Calculated properties

* 2×1-reconstructed Si(100) slab with both atoms of every dimer singly H-terminated, Mn atom (in C5H5Mn; bonded to 5 C, and to Si of the surface) of the adsorbed product of the step Si-H* + MnCp2 → Si-Mn(C5H5)* + CpH, coverage 0.85 per nm²: r2SCAN ΔSCF on r2SCAN+rVV10 geometries (remark: its lab check passed, but had no case like this; its calibration, in a metal, may not carry over; the product may have lower forms; less sure, as electrons probably drifted into a level that the hole pulls down; about the mean of a spin-split line; less sure for a transition metal in a compound) core-level Mn 2p3/2 binding energy (from the vacuum level of the adsorbate-free surface, calibrated to one measured line) 645.41 eV